First-principles data

Within ωB97X-D3(BJ), the pre-reaction complex of the gas-phase protolysis TaF5 + CH3C(O)OH → Ta(CH3C(O)O)F4 + HF (total electron spin 0) is found to have a Ta-F distance (bond that the reaction breaks) of 1.95 Å, a Ta-F Mayer bond order (bond that the reaction breaks) of 0.78, a H-O distance (bond that the reaction breaks) of 1.00 Å, a H-O Mayer bond order (bond that the reaction breaks) of 0.88, a Ta-O distance (bond that the reaction forms) of 2.18 Å and a Ta-O Mayer bond order (bond that the reaction forms) of 0.45.